crystal	case	method	remark	result
an isolated pair of neutral Ar and In atoms	lowest electronic state found, relative to the separate atoms	scalar-relativistic LDA	not checked against measurements	interaction energy (3.25 Å apart) -0.091 eV
an isolated pair of neutral Sn and Ir atoms	lowest electronic state found, relative to the separate atoms	scalar-relativistic CCSD(T)	not checked against measurements	interaction energy (0.9 Å apart) 481.5 eV; interaction energy (1 Å apart) 305.2 eV
an isolated pair of neutral P and Mo atoms	lowest electronic state found, relative to the separate atoms	scalar-relativistic ωB97M-V	not checked against measurements	interaction energy (0.2 Å apart) 11394.3 eV; interaction energy (0.25 Å apart) 6975.6 eV; interaction energy (0.3 Å apart) 4567.0 eV; interaction energy (0.35 Å apart) 3170.6 eV; interaction energy (0.4 Å apart) 2278.8 eV; interaction energy (0.45 Å apart) 1631.8 eV
an isolated pair of neutral Nb and Sn atoms	lowest electronic state found, relative to the separate atoms	scalar-relativistic PBE0	not checked against measurements	interaction energy (0.35 Å apart) 8162.4 eV; interaction energy (0.4 Å apart) 5598.7 eV; interaction energy (0.45 Å apart) 3992.6 eV; interaction energy (0.5 Å apart) 2953.7 eV; interaction energy (0.6 Å apart) 1704.0 eV; interaction energy (0.7 Å apart) 1001.6 eV